DFT results

Zr4Nb3VW4 (P2/m) | PET-OMAD-S (machine-learned potential) | E_f -0.04 eV/atom
Ni3AuIn4 (Im-3m) | r²SCAN+rVV10 | E_f -0.06 eV/atom
YMn2Sn2 (I4/mmm) | BEEF-vdW (remark: not the ground state) | E_f -0.14 eV/atom
In5GaAs3Bi3 (P3m1) | DFT-r2SCAN | E_f -0.16 eV/atom
MgCdZnS3 (P63mc) | DFT-PBEsol | E_f -0.94 eV/atom
W2Ru2CN (Pm) | DFT-PBEsol | E_f 0.08 eV/atom
YSc2S3 (P-3m1) | DFT-r2SCAN | E_f -2.19 eV/atom
Na2Ga2SSe3 (R3m) | DFT (LDA) | E_f -0.18 eV/atom
Ga4TeS3Se2 (Cm) | PET-OMat-S (machine-learned potential) | E_f -0.58 eV/atom
MgHg2S3 (Cc) | DFT-HSE06 | E_f -0.69 eV/atom
ZrPdNiSi2 (I-4m2) | RPA@PBEsol (remark: doubtful: it includes the strain energy of another functional's geometry) | E_f -0.75 eV/atom
MoWIrNi (Fmmm) | DFT-HSE06 | E_f -0.09 eV/atom
Ba4O3 (P-43m) | mBEEF | E_f -2.38 eV/atom
LaFeGa5 (P4/mmm) | vdW-DF-cx (remark: not the ground state; doubtful) | E_f -0.39 eV/atom
Ag2HgI4 (I-42m) | rVV10 | E_f -0.51 eV/atom
Mg2CdSc6In3 (C2/m) | SOGGA11 | E_f -0.35 eV/atom